We ran SCAN on rhombohedral Al5B2P2As5 [#160] (+1% equibiaxial strain in (0001)) and found that its orientationally averaged effective hole mass (harmonic average) is 0.308 mₑ.
When Lu3AlO6 [Cmc21] is calculated with PBEsol (remark: doubtful), the orientationally averaged effective hole mass (harmonic average) is 1.923 mₑ.
When rhombohedral Li4CuBr5 [#160] ([11-20] axis strained uniaxially by +2%) is calculated with PBEsol, the orientationally averaged effective hole mass (harmonic average) is 1.098 mₑ, the elastic strain energy is 0.599 meV per atom and the stress along the uniaxial loading direction (positive for tension) is 0.423 GPa.
When trigonal SnSeO [#144] (+0.5% equibiaxial strain in (0001)) is calculated with PBEsol, the orientationally averaged effective hole mass (harmonic average) is 1.353 mₑ, the elastic strain energy is 0.044 meV per atom and the mean biaxial stress (tension positive) is 0.167 GPa.
We ran r2SCAN+D4 on C18H14O2Se2 [P-1] (+3% biaxial strain in the (001) plane) (remark: doubtful) and found that its orientationally averaged effective hole mass (harmonic average) is 1.177 mₑ.
We ran r²SCAN on tetragonal GdAgOTe [#129] (remark: doubtful) and found that its orientationally averaged effective hole mass (harmonic average) is 0.404 mₑ.
When triclinic C7H6N4Se [#2] is calculated with r2SCAN+D4 (remark: doubtful), the orientationally averaged effective hole mass (harmonic average) is 2.406 mₑ.
When monoclinic ordered GeSe0.75Te0.25 [#6] is calculated with rev-vdW-DF2, the orientationally averaged effective hole mass (harmonic average) is 0.342 mₑ.
We ran vdW-DF2 on tetragonal Sr2Sc2O5 [#123] ([100] axis strained uniaxially by -1%) (remark: doubtful) and found that its orientationally averaged effective hole mass (harmonic average) is 1.258 mₑ.
We ran r2SCAN+D3(BJ) on monoclinic InGeS3 [#12] (remark: doubtful) and found that its orientationally averaged effective hole mass (harmonic average) is 0.853 mₑ.
We ran GLLB-SC on monoclinic Tl2PbBr4 [#12] ([100] axis strained uniaxially by -2.4%) and found that its orientationally averaged effective hole mass (harmonic average) is 0.581 mₑ.
When Pb3MoO6 [C2/m] (-3% biaxial strain in the (001) plane, other dimensions held) is calculated with WC, the orientationally averaged effective hole mass (harmonic average) is 0.550 mₑ.
When orthorhombic BiNO2F6 [#65] is calculated with HLE17 (remark: doubtful), the orientationally averaged effective hole mass (harmonic average) is 5.930 mₑ.
We ran r²SCAN on hexagonal Mg2LaZnAs3 [#194] (in the unit cell of Mg2LaZnP3) and found that its orientationally averaged effective hole mass (harmonic average) is 0.229 mₑ.
When monoclinic Li2GeTe3 [#8] (ordered Cm structure) is calculated with AK13 (remark: doubtful), the orientationally averaged effective hole mass (harmonic average) is 0.754 mₑ.
We ran PBEsol on triclinic C14H18Br2At2N2 [#2] (under uniaxial strain of +1.5% in the [100] direction, other dimensions fixed) (remark: doubtful) and found that its orientationally averaged effective hole mass (harmonic average) is 4.049 mₑ.
When tetragonal Pb4CdTe5 [#139] is calculated with r²SCAN (remark: doubtful), the orientationally averaged effective hole mass (harmonic average) is 0.170 mₑ.
We ran r²SCAN on monoclinic PbZrSi2O7 [#5] (remark: doubtful) and found that its orientationally averaged effective hole mass (harmonic average) is 1.815 mₑ.
When tetragonal CdSiN2 [#122] (+2.4% biaxial strain parallel to (001), zero out-of-plane strain) is calculated with GLLB-SC (remark: doubtful), the orientationally averaged effective hole mass (harmonic average) is 1.284 mₑ.
When rhombohedral Al6N5As [#146] (-0.5% equibiaxial strain in (0001)) is calculated with rSCAN, the orientationally averaged effective hole mass (harmonic average) is 0.859 mₑ.
We ran r²SCAN on orthorhombic SrSn3Ti4O12 [#38] (at 8 GPa) and found that its orientationally averaged effective hole mass (harmonic average) is 0.598 mₑ.
We ran r2SCAN+SOC on orthorhombic SiI3F [#62] (at 4.5 GPa) and found that its orientationally averaged effective hole mass (harmonic average) is 0.697 mₑ.
Experiment gives SnSe (orthorhombic, distorted NaCl, Pnma) a hole mass of 0.15 m_e. When monoclinic SnSe (tin selenide) [#11] is calculated with rVV10, the orientationally averaged effective hole mass (harmonic average) is 0.175 mₑ.
We ran r²SCAN on cubic La3Ag3Sb4 [#220] and found that its orientationally averaged effective hole mass (harmonic average) is 0.536 mₑ.
We ran HSE06 on hexagonal ScPO4 (scandium phosphate) [#180] (remark: doubtful) and found that its orientationally averaged effective hole mass (harmonic average) is 2.455 mₑ.
When orthorhombic NaIn2Br3 [#71] is calculated with LDA, the orientationally averaged effective hole mass (harmonic average) is 0.492 mₑ.
We ran LDA on SbN2F5 [Immm] (remark: doubtful) and found that its orientationally averaged effective hole mass (harmonic average) is 6.371 mₑ.
We ran TPSS on orthorhombic ordered Sn0.5Ge0.5O2 [#65] (+1.2% equibiaxial strain in (100)) and found that its orientationally averaged effective hole mass (harmonic average) is 1.420 mₑ, its elastic strain energy is 2.601 meV per atom and its mean biaxial stress (tension positive) is 5.624 GPa.
When brannerite-type zinc metavanadate [#12] ([001] axis strained uniaxially by -2%) is calculated with mBJ, the orientationally averaged effective hole mass (harmonic average) is 1.491 mₑ.
When monoclinic Ba2La2O5 [#14] (-0.75% equibiaxial strain in (001)) is calculated with r²SCAN (remark: doubtful), the orientationally averaged effective hole mass (harmonic average) is 3.804 mₑ.
We ran PBEsol+D3(BJ) on tetragonal Cs2N3Cl [#127] (remark: doubtful) and found that its orientationally averaged effective hole mass (harmonic average) is 2.342 mₑ.
When monoclinic Sr2GeO2Te2 [#12] (at 6 GPa) is calculated with PBEsol, the orientationally averaged effective hole mass (harmonic average) is 0.312 mₑ.